Calculations on Al₄AgCu₃Sc₈ (space group No. 221) with LDA (VWN) yield a N(E) within ~0.4 eV of EF of 0.820 states/eV per atom. With r2SCAN, we obtain for an oxygen substitutional on nitrogen (site 3 of 5) in Ga₆N₅P (space group No. 156) (with 6.67% oxygen) a N(E) within ~0.4 eV of EF of 0.080 states/eV per atom. Calculations on Fe substituting for Ni (site 1 of 2) in CoNi3Si8 (space group Cmmm) (1 in 6) with r2SCAN yield a N(E) within ~0.4 eV of EF of 0.179 states/eV per atom. With r2SCAN, we obtain for a carbon substitutional on nitrogen (next to 4 In and 2 Y) in In₃YN₄ (space group No. 221) (on 1 of 16 sublattice sites) (remark: doubtful) a N(E) within ~0.4 eV of EF of 0.148 states/eV per atom. With PBE, we obtain for the neutral silicon vacancy in WSiC₂ (space group No. 160) (supercell size: 28 atoms) a N(E) within ~0.4 eV of EF of 0.369 states/eV per atom. With PBEsol, we obtain for SnHfSe₄ (space group No. 88) (remark: doubtful) a N(E) within ~0.4 eV of EF of 0.217 states/eV per atom. Calculations on O substituting for C in Ti2C (space group C2/m) (1 in 12) with PBE yield a N(E) within ~0.4 eV of EF of 0.685 states/eV per atom. With PBE+D3(BJ), we obtain for a phosphorus substitutional on selenium in PtSSe (space group No. 11) (with 25% phosphorus) (remark: doubtful: the average over energy may be far from the value at the Fermi level itself, and can even change the other way) a N(E) within ~0.4 eV of EF of 0.201 states/eV per atom. Calculations on As substituting for Ge in LaRu3GeSi (space group P-6c2) (25% As) with LDA (remark: doubtful: the cell's symmetry or starting geometry may have kept it from a lower structure) yield a N(E) within ~0.4 eV of EF of 0.847 states/eV per atom. With LDA, we obtain for an yttrium substitutional on europium in EuF₂ (space group No. 225) (with 25% yttrium) a N(E) within ~0.4 eV of EF of 0.255 states/eV per atom, a spin polarization near EF of 46.09 %, a net spin magnetization integrated over the cell of 21.62 μ_B and a maximum atom-resolved spin moment of 6.857 μ_B. Calculations on the neutral magnesium vacancy (9-fold site) in MgAgY (space group No. 157) (supercell size: 27 atoms) with PBEsol yield a N(E) within ~0.4 eV of EF of 0.906 states/eV per atom. Calculations on TiV₂HfO₈ (space group No. 35) with PBE yield a N(E) within ~0.4 eV of EF of 0.359 states/eV per atom and a spin polarization near EF of 95.51 %. Calculations on NiS (space group P-3m1) with PBE yield a N(E) within ~0.4 eV of EF of 0.749 states/eV per atom. Calculations on a bismuth substitutional on silicon in Pt₂GeSi (space group No. 11) (on 1 of 8 sublattice sites) with PBE yield a N(E) within ~0.4 eV of EF of 0.282 states/eV per atom. With r2SCAN, we obtain for a neutral native rhenium interstitial in hexagonal close-packed Re (supercell size: 48 atoms) a N(E) within ~0.4 eV of EF of 0.693 states/eV per atom. With WC, we obtain for a tungsten substitutional on hafnium in ZrHfSi₂ (space group No. 26) (with 25% tungsten) a N(E) within ~0.4 eV of EF of 0.381 states/eV per atom. With PBEsol, we obtain for Ti3Ir3GeSi2 (space group P3) a N(E) within ~0.4 eV of EF of 0.672 states/eV per atom. With r2SCAN, we obtain for a neutral interstitial oxygen atom in Au (supercell size: 27 atoms) (remark: doubtful) a N(E) within ~0.4 eV of EF of 0.222 states/eV per atom. Calculations on an arsenic substitutional on germanium (next to 2 Ge and 2 Sn) in Sn₃SiGe₂ (space group No. 44) (with 25% arsenic) with vdW-DF-cx yield a N(E) within ~0.4 eV of EF of 0.219 states/eV per atom. With PBEsol, we obtain for a tin substitutional on arsenic (site 2 of 3) in GaIn₃N₂As₂ (space group No. 115) (with 25% tin) (remark: doubtful) a N(E) within ~0.4 eV of EF of 0.240 states/eV per atom. Calculations on an indium substitutional on titanium in Ti₃ScN₄ (space group No. 221) (on 1 of 12 sublattice sites) with PBE yield a N(E) within ~0.4 eV of EF of 0.375 states/eV per atom. Calculations on a neutral H interstitial in TiSnSe4 (space group P-3m1) (24-atom cell) with PBE+D3(BJ) yield a N(E) within ~0.4 eV of EF of 0.269 states/eV per atom. Calculations on an isolated sheet of Sn₃GeTe₄Se₄ with LDA yield a N(E) within ~0.4 eV of EF of 0.422 states/eV per atom. With PBE, we obtain for a neutral Se-on-S antisite in Cd2SSe (space group R-3m) (28-atom cell) a N(E) within ~0.4 eV of EF of 0.124 states/eV per atom. Calculations on C15 CaPt2 (space group Fd-3m) with PBE+SOC yield a N(E) within ~0.4 eV of EF of 0.569 states/eV per atom. Calculations on a silicon substitutional on gallium (next to 6 Gd and 3 Mg) in GaGdMg (space group No. 189) (with 11.1% silicon) with r2SCAN (remark: doubtful) yield a N(E) within ~0.4 eV of EF of 0.341 states/eV per atom and a spin polarization near EF of 39.20 %. With optB88-vdW, we obtain for Ni₂Ti₂GeSi (space group No. 31) a N(E) within ~0.4 eV of EF of 0.531 states/eV per atom. With GFN1-xTB (tight binding), we obtain for Sn substituting for Pt in 1T-PtSe2 (space group P-3m1) (under +2.4% of biaxial strain in the (0001) plane, 1 in 9) a N(E) within ~0.4 eV of EF of 0.357 states/eV per atom. Calculations on a neutral C interstitial in Ti2CSn MAX phase (space group P63/mmc) (under +1.6% of biaxial strain in the (0001) plane (on the ordered crystal's own axes), 32-atom cell) with PBEsol yield a N(E) within ~0.4 eV of EF of 0.505 states/eV per atom. With r2SCAN, we obtain for an isolated sheet of Sn₂TaS₅Se a N(E) within ~0.4 eV of EF of 0.207 states/eV per atom. Calculations on a neutral Ta vacancy (site 2 of 2) in 4Hb-TaSe2 (space group P63/mmc) (36-atom cell) with optB88-vdW yield a N(E) within ~0.4 eV of EF of 0.544 states/eV per atom. With rev-vdW-DF2, we obtain for MoTaS₂Te₂ (space group No. 187) a N(E) within ~0.4 eV of EF of 0.556 states/eV per atom.